## gaseous SiMe2Br, name: bromodimethylsilicon
ωB97M-V//ωB97X-D3(BJ) results
change in cation energy upon geometry optimization from the neutral structure: -1.10 eV
energy change on structural relaxation of the anion after vertical electron attachment: -0.77 eV

## Mo/N-terminated β-Mo₂N(001) with adsorbed Mo(NH₂)F₂
rev-vdW-DF2 results
total net Bader charge summed over the adsorbate atoms: -0.63 e
ΔWF on adsorption, 1.08 nm² per adsorbate: 0.61 eV
wavenumber of the stiffest harmonic adsorbate mode: 3410 1/cm

## tetragonal ordered Ge₀.₂₅Si₀.₇₅ (P4̄m2), point defect Fe_Ge, an ordered alloy
DD-RSH-CAM results
remark: this method missed its lab check on levels
zero-phonon energy for hole capture at a centre of charge -1: 0.61 eV
lattice relaxation energy for hole capture by the -1 charge state: 0.03 eV
peak emission energy E_em for hole capture at charge -1 (if radiative): 0.58 eV
300 K emission peak width (FWHM) for capture of a VBM hole by the -1 charge state: 0.09 eV

## bare Mo(110), C atom (bonded to 3 H and C; C-C 1.52 Å) of intact adsorbed ZnEt2, coverage 0.89 per nm²
r2SCAN+rVV10 results
remark: at best metastable, as a reacted form is lower
d_min(C–H): 1.09 Å
longest C–H bond: 1.12 Å
height h above the top non-H atom of the adsorbate-free slab: 2.8 Å

## gas-phase abstraction reaction of H atoms with SiHCl₃ to give SiCl₃ and H₂
transition-state theory with Eckart tunneling on PBE0-D3(BJ)//ωB97X-D3(BJ) results
log₁₀ of the second-order rate constant (cm³ molecule⁻¹ s⁻¹) in the infinite-pressure limit at 100 °C: -10.8
log₁₀ of the second-order rate constant (cm³ molecule⁻¹ s⁻¹) in the infinite-pressure limit at 200 °C: -10.7
log₁₀ of the second-order rate constant (cm³ molecule⁻¹ s⁻¹) in the infinite-pressure limit at 300 °C: -10.6
log₁₀ of the second-order rate constant (cm³ molecule⁻¹ s⁻¹) in the infinite-pressure limit at 400 °C: -10.5

## hydroxylated (1̄11) surface of monoclinic HfO₂ with 2.3 terminal and 2.3 bridging OH groups per nm², C atom (in C2F3O2; bonded to 3 F and C) of reacted CF3COOH (split into C2F3O2 (on Hf) and H (on O)), coverage 0.76 per nm²
r2SCAN on r2SCAN+rVV10 geometries results
remark: other products may be lower
Bader effective charge of carbon in the ground state: 1.88 e
QTAIM charge of C in the presence of the core hole, including the hole's charge: 0.94 e
extra electrons in the adsorbate's Bader volumes with the core hole relative to the ground state (overestimate of charge transfer): 0.14

## low-density non-crystalline InGaZnO₄ (mass density 4.75 g/cm³), O atom (bonded to 2 In, 1 Ga and 1 Zn at 1.87 to 2.46 Å), defect-free, quenched sample 3
LAK on r2SCAN geometries results
remark: such values missed their lab check; a learned potential made the glass
oxygen-17 quadrupolar coupling C_Q: 3.76 MHz

## monolayer SnS in the SnS-type structure, at -2% strain along the zigzag axis with the other axis held, in a form with the cell's two metals shifted opposite ways, on the polar form's lattice
r2SCAN+rVV10 results
remark: not checked against measurements
energy measured from that of the polar phase: 71.48 meV per 4-atom cell

## otherwise H-covered Si(111), band of the Si-Si stretch of SiH3 bonded to Si (mixed with the motion of the slab's own bonds; one mode per cell) at the reacting site after the step SiH4(g) → SiH3* + H* (at two neighbouring top atoms (bare Si and bare Si)), 1.2 nm² cell
DFT-PBEsol results
remark: not checked against measurements; the product may have lower forms; rough, from few k-points
IR intensity per cell summed over both in-plane directions: 0.0 km/mol

## the gas-phase reaction Al2Me6 → 2 AlMe3
ωB97M(2)//PBE0-D3(BJ) results
reaction enthalpy for dissociation at 298 K: 82.4 kJ/mol

## α-cristobalite SiO₂(101) with a surface NH₂ density of 4.9 nm⁻², band of the rock of NH2 bonded to Si (4 modes per cell) at the reacting site after the step N-H* + HfCl4 → N-HfCl3* + HCl, 1.6 nm² cell
DFT-PBEsol results
remark: such values missed their lab check in r2SCAN+rVV10; one of several forms of this termination; the product may have lower forms; less sure, as it couples to atoms that were held
intensity-weighted band centre (harmonic): 847 1/cm

## (Ga, Sc)-codoped Hf₀.₅Zr₀.₅O₂ in the antipolar Pbca structure (6.25% and 6.25% cation substitution, respectively, with compensating vacancies at 3.12% of O sites), stress-free, one quasi-random Hf14Zr14Ga2Sc2O62 cell
r2SCAN+rVV10 results
remark: not checked against measurements
shortest cell edge in the pseudocubic setting: 5.014 Å
median of the three pseudocubic lattice parameters: 5.055 Å
largest pseudocubic lattice parameter: 5.205 Å

## gas-phase dissociative ionization e⁻ + BH2(NMe2) → BH2 + NMe2⁺ + 2 e⁻
PBE0-D3(BJ)//ωB97X-D3(BJ) results
remark: not checked against measurements; a ground state's spin is unsure; the ion is taken intact, though it has a lower isomer
thermodynamic threshold (T = 0 K): 14.20 eV

## [11̄00]-tilt (112̄5) symmetric grain boundary in hexagonal close-packed osmium
RPBE results
remark: the same calculation in r2SCAN missed its lab check
excess energy of the grain boundary per unit area: 2.449 J/m^2

## amorphous Si₃N₄, surface groups: 4.3 NH₂/nm² + 4.3 NH/nm², reaction N-H* + AlMe2(OiPr) → N-AlMe2* + iPrOH (AlMe2(OiPr) = isopropoxodimethylaluminium), 1.16 nm² cell
r2SCAN+rVV10 results
remark: one patch of a glass that a learned potential made; the slab has a lower form
transition-state Bader charge of the reacting H atom: 0.49 e
transition-state Bader charge of the reacting Al atom: 2.46 e

## gaseous SiH3N(C(CH3)(NCH(CH3)2))(CH(CH3)2)
PBE0-D3(BJ) results
d(Si-N): 1.77 Å
d_min(Si-H): 1.480 Å
longest Si–H bond distance: 1.50 Å

## amorphous In-Zn oxide (In:Zn = 2:1), In atom (bonded to 6 O; 3.94 Å from the defect) at an O vacancy (charge +2; the missing O was bonded to 4 In; nearest metals In at 2.0 Å, In at 2.1 Å, In at 2.3 Å, In at 2.6 Å and In at 3.4 Å)
DFT-r2SCAN results
remark: such values missed their lab check, which had only other elements; a learned potential made the glass
C_Q(¹¹⁵In): 79 MHz
electric-field-gradient (EFG) asymmetry η: 0.75

## hydroxylated MgO(111), with 13.1 bridging OH per nm², band of the O-H stretch of OH bonded to three Mg (6 modes per cell) at the reacting site before the step O-H* + MoO2Cl2 → O-MoO2Cl* + HCl, 0.9 nm² cell
rev-vdW-DF2 results
d_avg of the bonds involved in the stretching mode: 0.964 Å

## Langmuir–Hinshelwood step acac(a) + HCOOH(a) → Hacac(a) + HCOO(a) over Co(0001), Hacac: acetylacetone (enol), acac: acetylacetonate
optB88-vdW//rev-vdW-DF2 results
remark: the same calculation in rev-vdW-DF2 missed its lab check
E_TS − E_IS, with the reactants adsorbed separately as the initial state: 0.52 eV

## otherwise clean Si(001)-2×1 in which one Sn atom sits in the nearest like top site that has no bond to the site, reaction H* + H* → H2(g) (recombinative desorption) at neighbouring atoms of two dimers in one row (Si-H and Si-H), 2.36 nm² cell
r2SCAN+rVV10 results
remark: this method missed its lab check on barriers; a bare dimer is flat rather than buckled in some state
activation energy barrier (E_a): 2.25 eV
reverse activation barrier measured from the adsorbed final state: 0.12 eV

## surface reaction Al(CH₃CH(CH₂)CH₃)F(ads) → AlF(ads) + CH₃CH(CH₂)CH₃(ads) on RhAl(110) with Al/Rh termination
optB88-vdW//rev-vdW-DF2 results
remark: the same calculation in rev-vdW-DF2 missed its lab check
activation energy from the adsorbed reactant: 0.60 eV

## V_O–2H complex near the interface of a-Al₂O₃ on a-InGaZn₄O₇, 5.2 Å into the amorphous Al2O3 from interface 1
DFT-r2SCAN results
remark: one site in one model; the passivant doesn't stay bonded at the defect; this method missed its lab check
O–H interatomic distance, q = +4: 1.034 Å
ω_e of the O-H stretch, charge state +4: 2404 1/cm
anharmonic O–H stretch-mode frequency at charge state +4: 1732 1/cm
harmonic O-D stretch wavenumber at charge state +4: 1750 1/cm
anharmonic O-D LVM wavenumber, q = +4: 1384 1/cm

## non-crystalline In–Ga–Zn oxide with [In]:[Ga]:[Zn] = 5:1:3, Zn atom (neighbours O at 2.04, 2.05, 2.05, 2.07 and 2.23 Å; nearest metal In at 3.20 Å), defect-free, quenched sample 2
HSE06 ΔSCF on r2SCAN geometries results
remark: not checked against measurements; a learned potential made the glass
Zn 2p chemical shift in binding energy, referenced to the average of all Zn sites in the defect-free film: -0.27 eV

## gaseous F2, name: fluorine
B2GP-PLYP-D3(BJ)//ωB97X-D3(BJ) results
remark: not checked against measurements
AEA to a markedly elongated anion structure: 3.32 eV
vertical detachment energy of the anion (strongly elongated geometry): 4.64 eV